We ran LDA on anatase-phase TiO2 doped with 3 Ti-site and 1 interstitial Sc per 16-formula-unit cell (lowest-energy config. found, stress = 0, SG P1, ideal anatase axes, a ≤ b, single domain, const. strain, T = 0 K) (remark: the same calculation in r2SCAN+rVV10 missed its lab check; the cell is polar, so this may be a frozen ferroelectric's response) and found that its directionally averaged static relative permittivity εr is 74.6, its εs along a is 116, its static relative permittivity along the b axis is 86.3 and its static permittivity εc is 21.0.